Formula	Case	Theory	Remark	Result
bare ($\bar{1}$11)-oriented monoclinic HfO$_{2}$ surface	one impact of a neutral 25 eV O atom, incident along the normal, on a line that passes 0.80 Å from O 1.2 Å below the top and 1.59 Å from Hf 1.2 Å below the top, slab at 0 K	r2SCAN+rVV10 on r2SCAN geometries	not checked against measurements; one trajectory, not a mean	lasting energy change (of the relaxed slab holding the O and whatever left it, at rest, over the untouched slab and the free projectile) -1.99 eV
α-quartz silica	P on the Si site neighboring a H interstitial, net spin 0 μB at charge 0 and 1 μB at charge -1	DD-r2SCAN	one charge is never the lowest (negative U); one vibration describes it poorly; such values missed their lab check	Huang Rhys factor (charge 0, from the geometry of charge -1) 88; effective phonon energy (charge 0, along the 0/-1 configuration coordinate) 26 meV; effective phonon energy (charge -1, along the 0/-1 configuration coordinate) 36 meV; emission width at 0 K (hole capture at charge -1) 0.67 eV